Simulation summary

crystal  space group  case  functional  remark  vF (Fermi-surface average) [×10⁵ m/s]
RhNbSi  Pnma  r2SCAN structure, axes b < a < c  r²SCAN  -  3.17
rock-salt ScSe  Fm-3m  r2SCAN structure  r²SCAN + SOC  the lattice has imaginary phonons at 295 K in one or more functionals  7.04
Sn2ZnY  P4/nmm  r2SCAN structure  HSE06  -  9.45
RbTe6  C2/c  r2SCAN structure, axes b < a < c  r²SCAN  without dispersion, so weakly bound layers or chains may lie too far apart  13.3
Al2Ru3La5  I213  r2SCAN structure  HSE06  -  3.07
RhTi2  I4/mmm  r2SCAN structure  LAK  -  4.98
CuHf4P  P4/mcc  r2SCAN structure  PBEsol  -  3.18
Pd2B  Pnnm  r2SCAN structure, axes c < a < b  LAK  -  8.47
Sn5Ba  P6/mmm  r2SCAN structure  PBEsol  -  10.4
A15 V3Ir  Pm-3n  r2SCAN structure  HSE06  -  5.95
Rh3P2  P-4m2  r2SCAN structure  PBEsol  the lattice has imaginary phonons at 295 K in one or more functionals  3.98
Ag2Na  Fd-3m  r2SCAN structure  r²SCAN  -  10.4
Zr7P4  C2/m  r2SCAN structure, axes b < c < a  LAK  -  2.73
Al2Pd  Fm-3m  r2SCAN structure  r²SCAN + SOC  -  11.6
NiYC2  Amm2  r2SCAN structure, axes a < b < c  PBEsol  the lattice has imaginary phonons at 295 K in one or more functionals  4.05
orthorhombic NiMo2B2  -  r2SCAN structure, axes a < b < c  r²SCAN + SOC  -  3.77
delafossite PdCoO2  R-3m  r2SCAN structure  PBEsol  -  5.60
Sn2Ni4Ca  I4/mcm  r2SCAN structure  PBEsol  -  3.73
BiIn2  P63/mmc  r2SCAN structure  r²SCAN  without dispersion, so weakly bound layers or chains may lie too far apart  10.9
CdLi2Ge  Fm-3m  r2SCAN structure  HSE06  the lattice has imaginary phonons at 295 K in one or more functionals  10.7
B2 CdY  Pm-3m  r2SCAN structure  HSE06  -  6.24
Ti2P  P-62m  r2SCAN structure  r²SCAN  -  2.13
L12 Rh3Zr  Pm-3m  r2SCAN structure  PBEsol  -  5.29
PbSr2Ge2  Cmmm  r2SCAN structure, axes a < c < b  r²SCAN  -  8.10